First-principles data

Within r2SCAN+rVV10, antipolar Pbca-HfO<sub>2</sub> with 6.25% of the host cations replaced by europium and 1.56% of the oxygen sites left vacant to compensate (zero stress, one Hf<sub>30</sub>Eu<sub>2</sub>O<sub>63</sub> special quasirandom structure (SQS)) is found to have a mean Bader charge of Eu of 2.22 e, a mean Bader charge of Hf of 2.73 e and a mean Bader charge of O of -1.37 e.